Calculated properties

crystal & symmetry & case & functional & remark & migration barrier along [0 1 0] [eV] & maximum saddle-point energy of jumps in which the solute moves [eV] & upper bound on the migration barrier in the (1 0 0) plane [eV] & upper-bound estimate of the three-dimensional migration energy barrier [eV] \\
\hline
Ga2O3 & C2/m & Y migration by the vacancy mechanism, β-phase, on Ga's site, paired with a vacancy of Ga, charge -3 & DFT-r2SCAN & r2SCAN's barrier changed by +0.34 eV from the smaller supercell to the larger, so it may not be converged in the cell's size; In r2SCAN a form with the empty site further from the guest, or the host further rearranged, lies up to 0.2 eV below the lowest compact form & 1.85 & 1.32 & 2.58 & 2.99 \\